When a Si dangling bond (backed by three Si, a model of the Pb1 centre) near the interface of Si₄O₅N₂ on a Si(001) substrate (at a depth of 1.1 Å in the Si from interface 2) is calculated with hybrid DFT (HSE06) (remark: one site in one model; this method failed its lab check), the 0/-1 trap level above the valence band edge of amorphous Si₄O₅N₂ is 3.34 eV and the trap depth below the conduction band of amorphous Si₄O₅N₂, 0/-1 transition is 2.67 eV.